Computed values

Cs4BaBr6 (cesium barium bromide) [R-3c], +2.4% uniaxial strain along [11-20]
functional: GGA-PBE
energy relative to the unstrained cell: 0.738 meV/atom
uniaxial stress, positive in tension: 0.206 GPa